DFT (PBE) predicts that SnTiO₄ (P3̄m1, no. 164) (at 2 GPa) has a lattice parameter a of 6.063 Å, a cell parameter along the c axis of 9.955 Å, a D_calc of 2.417 g/cm³, an average distance from each atom to its closest neighbor of 1.844 Å and an avg. NN distance at the Ti site (4 neighbors) of 1.818 Å. Stillinger-Weber (force field) gives Cd2Zn2S3Se (P3m1) an atomic volume of 22.9 Å³/atom. MACE-MPA-0+D3(BJ) (machine-learned potential) predicts that Y2ScInN4 (R3m) has an elastic constant C44 of 102.9 GPa, a ν (Hill average) of 0.238, an isotropic aggregate V_P of 7.191 km/s, a polycrystalline transverse sound velocity of 4.218 km/s and a Θ_D (elastic) of 589.1 K. DFT (PBEsol) predicts that Al₂Rh (P4/mmm, no. 123) (remark: without LO-TO splitting) has a top zone-centre optical mode of 368 1/cm. DFT (PBEsol) gives a sheet of YOCl (on the lattice of BiOCl) an E_vac − E_VBM of 7.47 eV. rSCAN predicts that lonsdaleite (C) (P63/mmc) (at 2 GPa) has a harmonic average of the effective mass of holes over crystal directions of 0.421 m_0. In the lab, C (diamond, Fd-3m) at ambient pressure shows a hole mass of 0.75 m_e (300 K, density-of-states). DFT (PBEsol) gives LiSbTa₂N₄ (I4̄m2, no. 119) a D_calc of 10.43 g/cm³, an average distance from each atom to its closest neighbor of 2.204 Å, a lattice parameter a of 4.412 Å, a cell parameter along the c axis of 8.937 Å and an avg. NN distance at the Sb site (6 neighbors) of 2.227 Å. MACE-MPA-0 (machine-learned potential) gives W₂NbSi₆ (C222, no. 21) an enthalpy of formation of -0.39 eV per atom.